First-principles data

Au1 F5 Li2 (space group C2/c, No. 15) by r2SCAN meta-GGA -> average volume per atom 14.3 Å³ per atom
Fe5 Ti2 (space group P6/mmm, No. 191) by r2SCAN meta-GGA -> average volume per atom 13.2 Å³ per atom